Computed values

Within LAK, rhombohedral Y3ScO6 [R-3, no. 148] is found to have a calculated bandgap of 5.17 eV.
Within HSE06 hybrid DFT, monoclinic MgCo2AsP [Cm, no. 8] is found to have a calculated bandgap of 0.00 eV.